When La7Ir5 in C2/m is calculated with DFT (r2SCAN), the width of the hyperbolic energy window is 0.00 eV, the chroma C* is 2, the lightness index L* is 76, the CIELAB red–green component is -1, the b* color value (+ yellow, − blue) is 1 and the smallest eigenvalue of the plasma frequency tensor is 2.69 eV.
We ran DFT (r2SCAN) on ThPd5Ag2 in I4/mmm and found that its width of the hyperbolic energy window is 0.00 eV, its chroma C* is 0.4, its lightness index L* is 78, its CIELAB red–green component is 0.00, its b* color value (+ yellow, − blue) is 0.0 and its smallest eigenvalue of the plasma frequency tensor is 2.58 eV.